First-principles data

## (101) surface of α-cristobalite SiO2 with 4.9 Q³ silanols/nm², band of the O-H stretch of hydrogen-bonded OH bonded to Hf and Si (one mode per cell) at the reacting site after the step O-HfCl3* + H2O2 → O-HfCl2(OOH)* + HCl (earlier: HfCl4 binds at O-H and loses Cl as HCl), supercell cross-section 1.6 nm²
GGA-PBEsol results
remark: such values missed their lab check in r2SCAN+rVV10; the product may have lower forms
harmonic frequency: 3114 1/cm